At the HSE06 ΔSCF on r2SCAN+rVV10 geometries level, a C atom (in C8H20HfN2; bonded to 3 H and C; one of 4 alike) of the adsorbed product of the step O-H* + O-Hf(NEt2)3* → (O)2Hf(NEt2)2* + HNEt2 (earlier: Hf(NEt2)4 binds at O-H and loses NEt2 as HNEt2) on am-SiO2 with a surface OH concentration of 4.1 per nm² (coverage 0.69 per nm²) (remark: its lab check passed, but had no case like this; one small patch, and a learned potential made the glass; the surface is metastable, as it has a lower form; the product may have lower forms) shows a core-level C 1s binding energy (from the vacuum level of the adsorbate-free surface, calibrated to one measured line) of 289.64 eV.